Simulation summary

Within transition-state theory on ωB97M-V//r²SCAN+rVV10, the reaction O-H* + Ru(EtCp)2 → O-Ru(EtCp)* + EtCpH (Ru(EtCp)2 = bis(ethylcyclopentadienyl)ruthenium) at a full inhibitor layer of bis(dimethylamino)dimethylsilane (bound by SiMe2(NMe2)2 + H* → SiC4H12N* + C2H7N; 2.0 per nm²), less one molecule per cell, on β-Si3N4(0001) surface terminated with 6.0 OH nm⁻² and 6.0 NH nm⁻² (A = 1.50 nm², P = 10 Pa) (remark: not checked against measurements; the slab has a lower form; with estimated vibrations) is found to have an Arrhenius-form activation energy for release of the gaseous product from the surface at 250 °C of 1.46 eV and a log10 of the desorption rate constant of the gaseous product in s⁻¹ at 250 °C of 5.6.
Within transition-state theory on r²SCAN+rVV10, the reaction Ru(tmm)(CO)3 → Ru(tmm)(CO)2* + CO (Ru(tmm)(CO)3 = tricarbonyl(trimethylenemethane)ruthenium) on amorphous SiO2 surface with a Si-CH3 density of 4.1 nm⁻² (A = 1.45 nm², P = 10 Pa) (remark: not checked against measurements; may include the release of crowding strain; one patch of a glass that a learned potential made; the slab may have a lower form) is found to have an Arrhenius-form activation energy for release of the gaseous product from the surface at 250 °C of 0.12 eV, a base-10 logarithm of the Arrhenius A factor for release of the gaseous product from the surface, in s⁻¹, at 250 °C of 13.5 and a log10 of the desorption rate constant of the gaseous product in s⁻¹ at 250 °C of 12.4.
The reaction O-H* + Hf(OiPr)4 → O-Hf(OiPr)3* + iPrOH (Hf(OiPr)4 = tetraisopropoxohafnium) on amorphous Al2O3 with 7.2 OH per nm² (2.22 nm² cell, gas at 10 Pa) was studied in transition-state theory on HSE06-D3(BJ)//r²SCAN+rVV10 (remark: not checked against measurements; an upper limit; one patch of a glass that a learned potential made; the slab has a lower form), where its Arrhenius-form activation energy for release of the gaseous product from the surface at 250 °C equals 0.59 eV and its log10 of the desorption rate constant of the gaseous product in s⁻¹ at 250 °C equals 12.3.
Within transition-state theory on ωB97M-V//r²SCAN+rVV10, the reaction N-H* + PCl3 → N-PCl2* + HCl on amorphous Si2N2O substrate exposing 1.7 NH2, 3.4 OH and 3.4 NH sites per square nanometer (A = 1.18 nm², P = 10 Pa) (remark: not checked against measurements; its edge-sharing tetrahedra may be unusually reactive; one patch of a glass that a learned potential made; the adsorbed by-product has given its proton to another atom; the slab has a lower form) is found to have an Arrhenius-form activation energy for release of the gaseous product from the surface at 250 °C of 0.49 eV and a log10 of the desorption rate constant of the gaseous product in s⁻¹ at 250 °C of 11.8.
Within transition-state theory on ωB97M-V//r²SCAN+rVV10, the reaction [C4H9S]* + MoO2Cl2 → Cl* + [C4H9S]MoO2Cl at a full inhibitor layer of butanethiol (bound by BuSH + OH* → C4H9S* + H2O; 3.3 per nm²), less one molecule per cell, on amorphous HfO2 with 6.7 OH per nm² (1.19 nm² cell, gas at 10 Pa) (remark: not checked against measurements; one patch of a glass that a learned potential made; with estimated vibrations) is found to have an Arrhenius-form activation energy for release of the gaseous product from the surface at 400 °C of 1.24 eV and a log10 of the desorption rate constant of the gaseous product in s⁻¹ at 400 °C of 10.6.